Calculated properties

non-polar orthorhombic (Pbcn) Hf0.75Zr0.25O2 with Ge on 6.25% of the cation sites, stress-free, one quasi-random Hf23Zr7Ge2O64 cell | r²SCAN+rVV10 (remark: not checked against measurements) | shortest edge of the pseudocubic cell: 4.908 Å | middle edge of the pseudocubic cell: 5.161 Å | longest edge of the pseudocubic cell: 5.641 Å
monoclinic ZrO2, nearest-neighbor Ge(Zr)–Ge(Zr) pair, charge +1, spin 1/2, about Ci symmetry, nucleus: Zr with 7 O at 2.02 to 2.72 Å, 2.72 Å from the atom with the most spin, mean of 2 alike | HSE06 hybrid DFT (remark: the isotropic part is numerically unsure by about 3 MHz; the isotropic part lacks core polarization) | isotropic ⁹¹Zr hyperfine coupling a: 1.16 MHz
amorphous In-Ga-Zn oxide (In:Ga:Zn = 3:1:1), O atom (of a hydroxyl; neighbours In at 2.20 Å (which has 5 O), In at 2.22 Å (5 O), In at 2.40 Å (6 O); H at 1.003 Å; 1.0 Å from the defect) at interstitial H (charge +1; as a hydroxyl; nearest metals In at 2.6 Å, Ga at 2.7 Å, In at 2.7 Å, In at 2.8 Å and In at 2.8 Å) | LAK ΔSCF on r²SCAN geometries (remark: a learned potential made the glass; without the cell's charged background, about 0.2 eV higher per unit of positive charge) | core-level O 1s binding-energy shift (relative to its element's mean in the defect-free film): 1.11 eV
gaseous MoHCl3, name: trichlorohydridomolybdenum | binary-encounter-Bethe (BEB) theory on G0W0 levels//ωB97X-D3(BJ) (remark: not checked against measurements) | total electron-impact ionization cross section at 10 eV: 0.0811 Å² | total electron-impact ionization cross section at 12 eV: 0.326 Å² | total electron-impact ionization cross section at 15 eV: 2.27 Å² | total electron-impact ionization cross section at 20 eV: 6.25 Å² | total electron-impact ionization cross section at 30 eV: 11.2 Å² | total electron-impact ionization cross section at 50 eV: 14.9 Å²
cubic InP (F-43m), nearest-neighbor H(i)–B(In) pair, charge 0, spin 1/2, about C3v symmetry, nucleus: In with 4 P at 2.55 to 2.58 Å, 6.67 Å from the atom with the most spin, mean of 3 alike | DD-PBE0 on HSE06 geometries (remark: this charge is never the stable one) | net spin on the atom (in its Voronoi cell): 0.009 electrons
2H-MoTe2, Sc(Mo) | G₀W₀@r²SCAN + r²SCAN+rVV10 relaxation energies (remark: less sure for a partly filled d or f shell; a charge may not be stable; not converged with the cell's size; not checked against measurements) | transition level above valence band (-2/-3): 1.05 eV
the reaction RuOF4* → RuOF3* + F* on Ru(0001) precovered with 13.8 Al per nm², 1.02 nm² cell | optB88-vdW//rev-vdW-DF2 (remark: the same calculation in rev-vdW-DF2 missed its lab check on clean surfaces' barriers; further bonds break past the saddle) | energy of the transition state relative to the gas-phase reactant: -7.88 eV | energy of the transition state less that on the clean surface, both relative to the gas: -3.43 eV
ScAl (Pm-3m), vacancy-assisted Cd migration, Sc-site substitutional–vacancy pair, vacancy also on the Sc site | optB86b-vdW on r²SCAN geometries (remark: not checked against measurements; the whole cell distorts, so it may depend on the cell's size; an upper bound; activation energies built on it missed their lab check) | migration barrier (in all three dimensions): 1.46 eV | top of the highest hop in which the guest moves (above the lowest guest-vacancy pair): 1.05 eV
amorphous-phase Ga2O3, O atom (bonded to 3 Ga; 3.60 Å from the defect) at interstitial H (charge +1; as a hydroxyl; nearest metals Ga at 2.4 Å, Ga at 2.5 Å, Ga at 2.8 Å, Ga at 3.0 Å and Ga at 3.1 Å) | LAK on r²SCAN geometries (remark: such values missed their lab check; a learned potential made the glass; includes a lasting rearrangement of the glass) | quadrupole coupling C_Q of ¹⁷O: 4.14 MHz
rearranged form of amorphous SiO2 with F, one impact of a neutral 5 eV O atom, incident along the normal, aimed at a point 0.1 Å from the highest Si atom, on a line that passes 0.89 Å from F 0.8 Å above the top and 0.10 Å from Si 0.4 Å below the top, slab at 0 K, depths below the host's highest atom, negative above it | r²SCAN molecular dynamics (remark: the total energy wasn't well conserved; one trajectory, not a mean; a learned potential made the glass) | kinetic energy of the slab (at 1.2 fs): 0.00 eV | kinetic energy of the slab (at 9.3 fs): 0.00 eV | kinetic energy of the slab (at 17.7 fs): 0.08 eV | kinetic energy of the slab (at 21.9 fs): 0.52 eV | kinetic energy of the slab (at 30.7 fs): 1.48 eV | kinetic energy of the slab (at 45 fs): 1.77 eV
c-Si, O(Si), M_tot = 1 μ_B at q = +1, M_tot = 0 μ_B at q = 0 | HISS (remark: it has rearranged away from the named sites; a lower electronic state was found; one vibration describes it poorly; from an extrapolated curve; such values missed their lab check) | Huang Rhys factor (charge +1, from the geometry of charge 0): 43
aqueous [AsO3(C6H5O2)]²⁻ ion, tetrahedral, singlet, ligand bound by 1 phenolic O, protonated at phenolic O; ligand, in any protonation state: catecholate | ωB97M-V/SMD//B3LYP-D4 with no outer waters | HOMO energy: -8.156 eV | LUMO energy (may be a diffuse state): 0.965 eV | continuum solvation energy: -857.5 kJ/mol | dipole moment (about the center of mass): 14.15 D
elementary step HCHO* → CH2* + O* on Cl-covered Rh(111) with 6.0 preadsorbed Cl atoms per nm², A = 1.01 nm² | r²SCAN+rVV10//rev-vdW-DF2 (remark: not checked against measurements; the slab's lower magnetic state isn't used) | reaction energy (each species adsorbed separately): 0.11 eV
HCOOH(ads) → COOH(ads) + H(ads) on Mo(110) at a N(CH3)2 precoverage of 4.5 nm⁻², A = 1.12 nm² | harmonic transition-state theory on r²SCAN+rVV10//rev-vdW-DF2 (remark: the same calculation in rev-vdW-DF2 missed its lab check on clean surfaces' barriers; the layer rearranges into a higher form than its reference, and a lower one may exist) | log10 of the forward rate constant in s⁻¹ (200 °C): 11.3 | log10 of the forward rate constant in s⁻¹ (300 °C): 11.6 | log10 of the forward rate constant in s⁻¹ (400 °C): 11.8 | log10 of the backward rate constant in s⁻¹ (300 °C, per site at unit coverages): 4.0
bare tetragonal SrTiO3(001), SrO-ended, ordered monolayer of the phosphonic acid C4H11O3P (R-PO(OH)2 → RPO3H* + H*, R = butyl, H* on a surface anion), 3.3 molecules/nm², 1 per cell | BEEF-vdW on rev-vdW-DF2 geometries (remark: this kind of calculation missed its lab check; such changes were mostly too negative; protons moved, so the layer isn't quite the equation's product) | change in work function on coating (the step in the vacuum level, with no band bending): 2.87 eV
Al0.67Sc0.33N (wurtzite), Ca content 4.17% and Hf content 4.17% of cation sites, fully relaxed, single Al28Sc16Hf2Ca2N48 SQS | DFT-LDA (remark: the same calculation in r2SCAN+rVV10 missed its lab check) | electromechanical coupling kt²: 29.7 %
a-InGaO (In:Ga = 1:2), O atom (bonded to 2 In and 2 Ga; to 2 In and 1 Ga without the defect; 3.02 Å from the defect) at an O vacancy (charge +2; the missing O was bonded to 1 In and 2 Ga; nearest metals Ga at 2.1 Å, Ga at 2.2 Å, In at 2.9 Å, In at 3.3 Å and Ga at 3.4 Å) | r2SCAN meta-GGA (remark: not checked against measurements; a learned potential made the glass; without the cell's charged background, about 0.2 eV higher per unit of positive charge; with the core hole its sign may differ) | initial-state O 1s binding-energy shift (relative to its element's mean in the defect-free film): 0.67 eV | initial-state O 1s binding-energy shift (relative to the same atom without the defect): 0.66 eV
vitreous SnO2, reaction Sn-O + H2O → Sn-OH + H-O of one molecule with one Sn-O bond, single site chosen for a low-energy product: bond length 1.97 Å, Sn under attack with 5 O neighbors, departing O with 2 Sn neighbors and a bond angle of 142° | r²SCAN on r²SCAN+rVV10 geometries (remark: barely checked against measurements; a learned potential made the glass; other bonds change too; probably about 0.2 eV too low, to judge by coupled cluster on molecules; the search is unsure in glasses with a metal; the attacked bond doesn't fully break) | transition-state energy (relative to the free gas and the empty glass): -0.13 eV | activation barrier (from the molecule's lowest state beside the bond): 0.41 eV
sulfur at the coincidence-lattice interface between Ru(0001) and the O-terminated (0001) face of α-quartz SiO2, solute coverage 1 atom per 0.82 nm², 13:4 coincidence cell, 13.9° rotation, SiO2 strained -0.9% and -0.9% | RPBE (remark: not checked against measurements; an idealized interface, with no sites tried inside the SiO2) | segregation energy from a substitutional site in bulk Ru (negative if bound) (most stable site): -2.43 eV
bare Co(0001), ordered monolayer of the thiol C11H22S (R-SH → RS* + ½ H2, R = undec-10-enyl), 5.44 molecules per nm², 2 per cell | BEEF-vdW on rev-vdW-DF2 geometries (remark: this kind of calculation missed its lab check; such changes were mostly too negative) | change in work function on coating: -1.17 eV
4H-SiC (11-20), clean, C atom (in C5H7O2; bonded to H and 2 C, and to C of the surface) of reacted acetylacetone (enol) (split into C5H7O2 (on C and Si) and H (on C)), adsorbate coverage of 0.93 per nm² | r²SCAN ΔSCF on r²SCAN+rVV10 geometries (remark: other products may be lower) | core-level C 1s binding energy (from the vacuum level of the adsorbate-free surface, calibrated to one measured line): 289.75 eV | core-level C 1s binding-energy shift (relative to the substrate's own line): 1.94 eV | initial-state part of the C 1s shift (relative to the substrate's own line): 1.13 eV | final-state (screening) part of the C 1s shift (relative to the substrate's own line): 0.81 eV
dissociation of adsorbed CHOH into adsorbed COH and H on Si/Ti-terminated C54 TiSi2(131) (a < b < c setting) | optB88-vdW//rev-vdW-DF2 (remark: not checked against measurements) | reaction energy (each species adsorbed separately): 0.33 eV
amorphous In-Ga-Zn oxide (In:Ga:Zn = 1:1:4), O atom (bonded to 1 Ga and 2 Zn; to 1 In, 1 Ga and 2 Zn without the defect; 3.46 Å from the defect) at an O vacancy (charge +2; the missing O was bonded to 1 In, 1 Ga and 2 Zn; nearest metals Zn at 2.1 Å, Zn at 2.3 Å, Ga at 2.3 Å, In at 2.6 Å and Ga at 2.9 Å) | HSE06 on r²SCAN geometries (remark: such values missed their lab check; a learned potential made the glass) | quadrupole coupling C_Q of ¹⁷O: 2.34 MHz
gaseous Si(NMe2)3(OH), name: tris(dimethylamino)(hydroxy)silane | binary-encounter-Bethe (BEB) theory on G0W0 levels//ωB97X-D3(BJ) (remark: not checked against measurements) | electron-impact ionization rate coefficient (Maxwellian electrons, kT = 2 eV): 9.8e-16 m³/s | electron-impact ionization rate coefficient (Maxwellian electrons, kT = 3 eV): 6.8e-15 m³/s | electron-impact ionization rate coefficient (Maxwellian electrons, kT = 5 eV): 4.2e-14 m³/s | electron-impact ionization rate coefficient (Maxwellian electrons, kT = 10 eV): 2.1e-13 m³/s